When gaseous Ru(EtCp)2 (name: bis(ethylcyclopentadienyl)ruthenium) is calculated with binary-encounter-Bethe (BEB) theory on G0W0 levels//ωB97X-D3(BJ) (remark: not checked against measurements), the peak total electron-impact ionization cross section is 44.3 Å² and the electron energy at the peak of the ionization cross section is 70 eV.
We ran HSE06+D3(BJ) on S on O's site near the interface of amorphous HfO2 on monolayer MoS2 (1.2 Å into the amorphous HfO2 from interface 1, at a site bonded to 3 Hf) (remark: one site in one model; this method missed its lab check) and found that its isotropic S-33 hyperfine coupling of the atom with the most spin (charge state +1) is 37.1 MHz.
We ran optB86b-vdW on r²SCAN geometries on rhodium diffusion by exchange with a vacancy in hafnium nitride in Fm3̄m, no. 225 (N-site species + V_N pair, chemical-potential range cut off by elemental precipitation or spontaneous vacancies, stability against other compounds not imposed) (remark: the same calculation in r2SCAN missed its lab check; diffusion in real samples may be far faster) and found that its activation energy of diffusion with equilibrium vacancies (Hf-rich) is 3.29 eV and its activation energy of diffusion with equilibrium vacancies (N-rich) is 4.94 eV.
When SiHCl₃(ads) on TaSi₂(101̄2) (Si-term., 7.9 CH₃O/nm² preadsorbed) (cell cross-section 1.53 nm^2) is calculated with rev-vdW-DF2 (remark: the surface itself rearranges; the layer rearranges into a lower form than its reference; an adsorbed state may be short-lived; the layer has a lower arrangement that the search missed; the search may have missed a lower arrangement of the layer; may include a further rebuilding of the surface), the net Bader charge on the adsorbate is -0.02 e, the work function change on adsorption is 0.28 eV and the highest harmonic wavenumber of the adsorbate is 2195 cm-1.
We ran r²SCAN on HSE06 geometries on yttrium replacing aluminum next to calcium replacing aluminum in corundum (alumina) (charge 0, spin 1/2, about C1 symmetry, nucleus: Y with 8 O at 2.07 to 3.00 Å, part of the defect, 4.13 Å from the atom with the most spin) and found that its net spin on the atom (in its Voronoi cell) is 0.012 electrons.
We ran r2SCAN on rhodium aluminide in Pm3̄m, no. 221 (under (110)[001] shear, all other stress components relaxed) (remark: this method missed its lab check; in r2SCAN an instability sets in before the peak) and found that its ideal shear strength (first peak of the true stress) is 17.9 GPa and its ratio of the ideal strength to the shear modulus is 0.145.
When sulfur at a substitutional site next to beryllium at a substitutional site in carbon in Fd3̄m, no. 227 (charge 0, atom: Be with 3 C at 1.61 Å and 1 S at 1.76 Å, part of the defect) is calculated with PBEsol ΔSCF on r²SCAN geometries (remark: such values missed their lab check, which had only other elements; one k-point can split like atoms by about 0.3 eV), the core-level Be 1s binding-energy shift (relative to Be on C's site at charge -2) is 3.20 eV.
When atomic Al adsorbed on Al-terminated Al3Ti(110) precovered with 17.1 Al per nm² (cell cross-section 1.4 nm^2) is calculated with rev-vdW-DF2 (remark: the surface itself rearranges; the layer rearranges into a higher form than its reference, and a lower one may exist), the shortest bond from adsorbate Al to surface Al is 2.67 Å.
When B-substituted diamond (Fd-3m, B/(B+C) = 3.12%, B content 5.5×10²¹ cm⁻³) (neutral dopants in a periodic supercell, undoped r2SCAN lattice parameters, without SOC) is calculated with r2SCAN (remark: not checked against measurements), the band velocity relative to the undoped band's (corrected for the array's band folding, at the Fermi surface) is 0.97, the spectral weight kept by the unfolded band (at the Fermi surface) is 85 %, the share of the band on B (at the Fermi surface) is 8.2 % and the share of the band on the replaced atom before doping (at the Fermi surface) is 3.1 %.
When a Zn atom (bonded to 4 O at 1.93 to 2.06 Å) in amorphous Ga-Zn oxide (Ga:Zn = 1:1) (defect-free, quenched sample 6) is calculated with HSE06 on r²SCAN geometries (remark: such values missed their lab check; a learned potential made the glass), the quadrupole coupling C_Q of ⁶⁷Zn is -18.3 MHz.
We ran r2SCAN on an In atom (bonded to 6 O; 3.76 Å from the defect) at an O vacancy with one H 2.6 Å away (charge -1; as H on metal; the missing O was bonded to 3 In and 1 Ga; the metals nearest to the vacant site are In at 1.7 Å, Ga at 2.2 Å, In at 2.2 Å, Ga at 2.5 Å and Ga at 3.5 Å) in amorphous In-Ga oxide (In:Ga = 2:1) (remark: not checked against measurements; a learned potential made the glass; metals trap two of the electrons, and in HSE06 such forms are almost never as stable as charge +1; without the cell's charged background, about 0.2 eV higher per unit of positive charge; with the core hole its sign may differ) and found that its initial-state In 1s binding-energy shift (relative to its element's mean in the defect-free film) is -0.37 eV and its initial-state In 1s binding-energy shift (relative to the same atom without the defect) is -0.31 eV.
We ran r²SCAN on r²SCAN+rVV10 geometries on a free-standing (001) film of 6 cation layers cut from monoclinic (P21/c) HfO2 (2×1 cell, bare, doped with 1 Ta for Hf and 1 N for O per 53 Å² cell, dopants in the middle layers) (remark: not checked against measurements) and found that its solution energy (taking up monoclinic TaON and giving off monoclinic HfO2) is 0.536 eV per Ta and its magnitude of the change on doping in the vacuum-level step is 0.23 eV.
We ran rev-vdW-DF2 on F at a subsurface interstitial site of Mo(111) (adsorbate density 5.8 F nm⁻² (3/cell), lowest-energy position of the weakest-bound atom for depths from 2.15 to 4.3 Å, remaining adsorbates on the surface) and found that its vibrational frequency of F in the fixed host (lowest of three modes) is 345 cm⁻¹, its vibrational frequency of F in the fixed host (middle of three modes) is 513 cm⁻¹ and its vibrational frequency of F in the fixed host (highest of three modes) is 538 cm⁻¹.
When the reaction In-O + NH3 → In-NH2 + H-O of one molecule with one In-O bond in glassy InGaZnO₄ (reaction product at a typical 2.14 Å bond, attacked In 6-fold coordinated by O, leaving O bound to 1 Ga and 2 In at 120° and 131° to the bond) is calculated with r²SCAN+rVV10 (remark: a learned potential made the glass; other bonds change too), the Bader charge of the attacked In is 1.88 e, the Bader charge of the leaving O is -1.32 e, the Bader charge of the molecule's N is -1.31 e and the Bader charge of the transferred H is 0.61 e.
We ran BEEF-vdW on rescaled rev-vdW-DF2 geometries on subsurface F_i in CuAl₂(001) (θ phase, Al termination) (F coverage of 1.4 atoms/nm², most favorable site 2.15 to 5 Å beneath the surface) (remark: the same calculation in rev-vdW-DF2 missed its lab check on pure metals) and found that its absorption energy (F taken from gaseous HF minus ½ H2, negative if exothermic) is -0.33 eV.
When an O atom (bonded to 4 Ga; 3.65 Å from the defect) at interstitial H (charge +1; as a hydroxyl; nearest metals Ga at 2.3 Å, Ga at 2.8 Å, Ga at 2.9 Å, Zn at 2.9 Å and Ga at 3.1 Å) in Ga-Zn-O in the amorphous phase (Ga:Zn at. ratio 5:1) is calculated with LAK on r²SCAN geometries (remark: such values missed their lab check; a learned potential made the glass), the quadrupole coupling C_Q of ¹⁷O is 3.10 MHz.
When the reaction NH2(surface) + 1/2 Br2(g) → Br(surface) + 1/2 N2(g) + H2(g) on β-Si₃N₄(101̄0) with 4.5 NH₂ and 4.5 NH per nm², after replacing 4.5 NH₂ per nm² by Br (1.32 nm^2 surface supercell) is calculated with r²SCAN+rVV10 (remark: not checked against measurements), the mean reaction energy (from zero up to this coverage) is 0.47 eV.
When molybdenum replacing germanium in rutile germanium dioxide in P4₂/mnm, no. 136 (charge +1, spin 1/2, about D2h symmetry, nucleus: O with 2 Ge at 1.91 to 1.92 Å and 1 Mo at 1.92 Å, 1.92 Å from the atom with the most spin, mean of 2 alike) is calculated with r²SCAN on HSE06 geometries (remark: in a test radical the isotropic part was over 25% off the all-electron value), the isotropic ¹⁷O hyperfine coupling a is 2.57 MHz and the axial ¹⁷O hyperfine coupling b (A∥ = a + 2b) is 1.30 MHz.
When the reaction O-Co(C5H5)* + H2S → O-Co(SH)* + CpH (co-reactant's ligand exchange; following O-H* + CoCp2 → O-Co(C5H5)* + CpH; the grafted Co is bonded to one O and one OH of the surface) on α-cristobalite SiO2(101) with 4.9 single silanols per nm² (1.63 nm² cell) is calculated with HSE06-D3(BJ)//r²SCAN+rVV10 (remark: not checked against measurements; its electronic state is in doubt; the reference surface isn't in its lowest form), the adsorption energy before reaction (negative if bound) is -0.84 eV, the reaction energy (from the separated reactants to the separated products) is -0.15 eV, the reaction energy (from the separated reactants to the separated products, at the best site found) is -0.26 eV and the reaction energy (from the separated reactants to the adsorbed products, before desorption) is -0.50 eV.
We ran RPBE on rescaled r²SCAN geometries on O trapped at a vacancy of Ta in TiTaN2 in I41/amd (O next to 1 Ti and 2 Ta and 3 N, one Ti atom moved from its own site to a site of Ta, including the vacancy's formation, O taken from H2O with release of H2, removed Ta referred to the pure element) (remark: not checked against measurements; the real crystal is probably full of vacancies, unlike this ideal one) and found that its solution energy (without zero-point energy) is 2.41 eV and its solution energy (with zero-point energy from r2SCAN) is 2.23 eV.
We ran r²SCAN on r²SCAN+rVV10 geometries on an N atom (in C8H25N4Sn; bonded to 2 C and Sn, and to Hf of the surface) of reacted Sn(NMe2)4 (turned into C8H25N4Sn (with H from the slab, on Hf and N)) on aminated m-HfO₂(001) with 3.8 bridging NH₂/nm² and 3.8 bridging OH/nm² (coverage = 0.95/nm2) (remark: the surface is metastable, as it has a lower form; other products may be lower) and found that its Bader charge of N (ground state) is -1.21 e, its Bader charge of N (with the core hole, counting its charge) is -1.18 e and its adsorbate's gain of Bader electrons with the core hole (which overstates the charge transfer) is 0.19.
When fluorine replacing oxygen next to fluorine replacing oxygen in HZO in Pc, no. 7 (polar orthorhombic phase, Hf and Zr in alternating (001) planes, charge state -1, S = 1/2, at the O site with 1 Hf and 2 Zr neighbours (mean 2.11 Å) and the O site with 1 Hf and 2 Zr neighbours (mean 2.11 Å), approximate C1 symmetry) is calculated with PBEsol on HSE06 geometries (remark: this charge is never the stable one), the net spin on all the F atoms is 0.10 electrons, the net spin on all the Hf atoms is 0.09 electrons, the net spin on all the O atoms is 0.22 electrons and the net spin on all the Zr atoms is 0.59 electrons.
We ran HSE06 on a hydrogen interstitial defect next to boron replacing magnesium in magnesium oxide (charge +1, spin 1/2, about Cs symmetry, nucleus: H with 1 O at 1.15 Å, part of the defect, 1.56 Å from the atom with the most spin) (remark: this charge is never the stable one) and found that its principal ¹H hyperfine value (smallest in size) is 145 MHz, its principal ¹H hyperfine value (middle in size) is 148 MHz and its principal ¹H hyperfine value (largest in size) is 279 MHz.
We ran r2SCAN on yttrium replacing zirconium next to niobium replacing zirconium in monoclinic zirconia (net charge 0 e) and found that its Bader charge of O (one atom 3.0 Å from the defect's centre, the lower in value of 2 sorts there) is -1.37 e, its Bader charge of O (one atom 3.0 Å from the defect's centre, the higher in value of 2 sorts there) is -1.26 e, its Bader charge of O (one atom 3.3 Å from the defect's centre) is -1.37 e, its Bader charge of O (mean over 2 atoms 3.8 Å from the defect's centre) is -1.35 e, its Bader charge of O (one atom 4.0 Å from the defect's centre) is -1.32 e and its Bader charge of O (one atom 4.2 Å from the defect's centre) is -1.36 e.
When a knocked-on silicon atom in disilicon dinitride oxide (sinoite structure (c < b < a), 3 N and 1 O neighbours, 200-atom cell, 0 K, knock-on about 3° from [1̄00], 15° from a bonded-neighbour direction, line of flight 0.2 Å from the Si atom 3.1 Å ahead) is calculated with r²SCAN molecular dynamics (remark: this method missed its lab check in oxides; from the kinematics of one head-on collision with a free atom), the minimum Xe ion energy to give the threshold recoil (for any lasting damage) is 44.8 eV and the minimum electron energy to give the threshold recoil (for any lasting damage) is 264 keV.
When an O atom (bonded to 1 In and 2 Ga; 2.54 Å from the defect) at interstitial H (charge -1; as a hydroxyl; nearest metals Ga at 2.5 Å, Ga at 2.5 Å, Ga at 2.6 Å, Ga at 2.6 Å and Ga at 3.0 Å) in amorphous In-Ga oxide (In:Ga = 1:5) is calculated with HSE06 on r²SCAN geometries (remark: such values missed their lab check; a learned potential made the glass; metals trap two of the electrons, and in HSE06 such forms are almost never as stable as charge +1; the sign means little, as η is near 1), the quadrupole coupling C_Q of ¹⁷O is 5.21 MHz.
We ran r²SCAN+rVV10 on initially bare Nb(110), after adsorbing 6.5 S per nm² (0.92 nm² cell) and found that its mean Bader charge before the modification (surface Nb bonded to 2 S of the added atoms) is -0.10 e, its mean Bader charge after the modification (surface Nb bonded to 2 S of the added atoms) is 0.51 e, its mean length of the intact back bonds to Nb before the modification (surface Nb bonded to 2 S of the added atoms) is 2.827 Å and its mean length of the intact back bonds to Nb after the modification (surface Nb bonded to 2 S of the added atoms) is 2.870 Å.
We ran HISS on a P vacancy near the interface of HfO2 on In-terminated InP(001) (8.0 Å into the InP from interface 1, the upper cation-terminated (001) face of InP against HfO2, at a site bonded to 4 In) (remark: one site in one model; not converged with the cell's size; the same calculation in HSE06 missed its lab check) and found that its transition level above valence band of InP (+3/+1) is 0.44 eV and its transition level above valence band of InP (+1/-1) is 1.33 eV.
When Fe on Nb's site in ferroelectric LiNbO3 in R3c is calculated with HSE06 (remark: this charge state isn't settled), the distance from the Fe atom to its nearest neighbour, O (charge +6) is 1.69 Å, the displacement of the Fe atom from the lattice site (charge +6) is 0.89 Å, the distance from the Fe atom to its nearest neighbour, O (charge +4) is 1.83 Å, the displacement of the Fe atom from the lattice site (charge +4) is 0.69 Å, the distance from the Fe atom to its nearest neighbour, O (charge 0) is 1.74 Å and the displacement of the Fe atom from the lattice site (charge 0) is 0.02 Å.
When an O atom (neighbours In at 2.05 Å (which has 4 O), In at 2.20 Å (6 O), In at 2.45 Å (6 O), In at 2.49 Å (6 O); 2.19 Å from the defect) at an O vacancy (charge +2; the missing O was bonded to 2 In and 2 Zn; nearest metals In at 2.2 Å, Zn at 2.2 Å, In at 2.3 Å, Zn at 2.8 Å and Zn at 3.4 Å) in In-Zn-O in the amorphous phase (In:Zn at. ratio 1:2) is calculated with LAK with a full core hole on r²SCAN geometries (remark: such values missed their lab check; a learned potential made the glass), the shift of the onset of the O K-edge absorption (relative to the same atom without the defect) is -1.23 eV and the shift of the centroid of the O K-edge absorption (relative to the same atom without the defect) is -0.38 eV.
When a knocked-on molybdenum atom in molybdenum disulfide (2H polytype, bonded to 6 S, 150-atom cell at 0 K, r2SCAN+rVV10 lattice, recoil about 3° off [101̄0] and 65° from a bonded neighbour, impact parameter 1.4 Å to the Mo atom 2.8 Å ahead, single trajectory at 51.4 eV recoil energy) is calculated with r²SCAN molecular dynamics, the time of the highest potential energy is 98.5 fs, the distance of the struck atom from its site (at the highest potential energy) is 4.00 Å, the closest Mo-Mo approach in the cell is 1.81 Å, the closest Mo-S approach in the cell is 1.85 Å and the closest S-S approach in the cell is 1.74 Å.
We ran ωB97M-V//ωB97X-D3(BJ) on the gas-phase insertion Si(CH3)3(N(CH3)2) + SiHCl → CH3N(CH3)Si(CH3)2SiHClCH3 (remark: this method missed its lab check on activation energies) and found that its activation enthalpy at 298 K (from separated reactants, singlet path) is 50.9 kJ/mol.